DFT results

hexagonal ScZnSn (P6_3/mmc, No. 194), tin-119 Mössbauer spectra by r²SCAN → Sn Mössbauer isomer shift with respect to CaSnO3 or SnO2 1.73 mm/s, quadrupolar splitting for Sn 0.00 mm/s, tin electric field gradient (Vzz) -0.047 ×10²¹ V/m², quadrupole asymmetry parameter for tin 0.00
orthorhombic La3NiPt2ZnSn2 (Amm2, No. 38), tin-119 Mössbauer spectra by r²SCAN → Sn Mössbauer isomer shift with respect to CaSnO3 or SnO2 1.85 mm/s, quadrupolar splitting for Sn -1.00 mm/s, tin electric field gradient (Vzz) 10.8 ×10²¹ V/m², quadrupole asymmetry parameter for tin 0.89
tetragonal Mg5GaSn (P4/mmm, No. 123), tin-119 Mössbauer spectra by r²SCAN → Sn Mössbauer isomer shift with respect to CaSnO3 or SnO2 1.91 mm/s, quadrupolar splitting for Sn 0.23 mm/s, tin electric field gradient (Vzz) -2.73 ×10²¹ V/m², quadrupole asymmetry parameter for tin 0.00
rhombohedral Tl2SrSnO6 (R3, No. 146), tin-119 Mössbauer spectra by r²SCAN → Sn Mössbauer isomer shift with respect to CaSnO3 or SnO2 0.22 mm/s, quadrupolar splitting for Sn -0.08 mm/s, tin electric field gradient (Vzz) 1.01 ×10²¹ V/m², quadrupole asymmetry parameter for tin 0.00
rhombohedral Sc4RuRh2Sn (R-3m, No. 166), tin-119 Mössbauer spectra by r²SCAN → Sn Mössbauer isomer shift with respect to CaSnO3 or SnO2 1.89 mm/s, quadrupolar splitting for Sn -0.17 mm/s, tin electric field gradient (Vzz) 2.02 ×10²¹ V/m², quadrupole asymmetry parameter for tin 0.00
Mg3SnTe4 (I-42m), 119Sn Mössbauer spectrum by r²SCAN+rVV10 → Sn Mössbauer isomer shift with respect to CaSnO3 or SnO2 3.88 mm/s, quadrupolar splitting for Sn 0.01 mm/s, tin electric field gradient (Vzz) -0.179 ×10²¹ V/m², quadrupole asymmetry parameter for tin 0.00
hexagonal Y4InSnN2 (P-6m2, No. 187), tin-119 Mössbauer spectra by r²SCAN → Sn Mössbauer isomer shift with respect to CaSnO3 or SnO2 2.19 mm/s, quadrupolar splitting for Sn 2.97 mm/s, tin electric field gradient (Vzz) -35.8 ×10²¹ V/m², quadrupole asymmetry parameter for tin 0.00
orthorhombic CoSn4 (Ccce, No. 68), tin-119 Mössbauer spectra by r²SCAN → Sn Mössbauer isomer shift with respect to CaSnO3 or SnO2 2.23 mm/s, quadrupolar splitting for Sn -1.19 mm/s, tin electric field gradient (Vzz) 13.4 ×10²¹ V/m², quadrupole asymmetry parameter for tin 0.66
SrNi2Sn2O7 (I4/mmm), 119Sn Mössbauer spectrum by r²SCAN → Sn Mössbauer isomer shift with respect to CaSnO3 or SnO2 0.05 mm/s, quadrupolar splitting for Sn 0.40 mm/s, tin electric field gradient (Vzz) -4.78 ×10²¹ V/m², quadrupole asymmetry parameter for tin 0.01
monoclinic Rb2SnSeS2 (C2/m, No. 12), tin-119 Mössbauer spectra by r²SCAN+rVV10 → Sn Mössbauer isomer shift with respect to CaSnO3 or SnO2 1.36 mm/s, quadrupolar splitting for Sn 1.28 mm/s, tin electric field gradient (Vzz) -13.8 ×10²¹ V/m², quadrupole asymmetry parameter for tin 0.84
orthorhombic CaNiSnO(PO4)2 (Pnma, No. 62), tin-119 Mössbauer spectra by r²SCAN → Sn Mössbauer isomer shift with respect to CaSnO3 or SnO2 0.07 mm/s, quadrupolar splitting for Sn 1.28 mm/s, tin electric field gradient (Vzz) -15.3 ×10²¹ V/m², quadrupole asymmetry parameter for tin 0.23
orthorhombic Sr2SnTe4 (Ama2, No. 40), tin-119 Mössbauer spectra by r²SCAN+rVV10 → Sn Mössbauer isomer shift with respect to CaSnO3 or SnO2 1.83 mm/s, quadrupolar splitting for Sn -0.26 mm/s, tin electric field gradient (Vzz) 3.08 ×10²¹ V/m², quadrupole asymmetry parameter for tin 0.09
cubic Ca3SnN (Pm-3m, No. 221), tin-119 Mössbauer spectra by r²SCAN → Sn Mössbauer isomer shift with respect to CaSnO3 or SnO2 1.92 mm/s, quadrupolar splitting for Sn 0.00 mm/s
tetragonal Ag2AlSnTe4 (I-4, No. 82), tin-119 Mössbauer spectra by r²SCAN+rVV10 → Sn Mössbauer isomer shift with respect to CaSnO3 or SnO2 3.05 mm/s, quadrupolar splitting for Sn 0.12 mm/s, tin electric field gradient (Vzz) -1.45 ×10²¹ V/m², quadrupole asymmetry parameter for tin 0.00
monoclinic CsPuSnSe3 (P2_1/m, No. 11), tin-119 Mössbauer spectra by r²SCAN+rVV10 → Sn Mössbauer isomer shift with respect to CaSnO3 or SnO2 2.85 mm/s, quadrupolar splitting for Sn 0.98 mm/s, tin electric field gradient (Vzz) -11.8 ×10²¹ V/m², quadrupole asymmetry parameter for tin 0.16
rhombohedral SnGeTe2 (R-3m, No. 166), tin-119 Mössbauer spectra by r²SCAN+rVV10 → Sn Mössbauer isomer shift with respect to CaSnO3 or SnO2 3.44 mm/s, quadrupolar splitting for Sn 0.03 mm/s, tin electric field gradient (Vzz) -0.33 ×10²¹ V/m², quadrupole asymmetry parameter for tin 0.00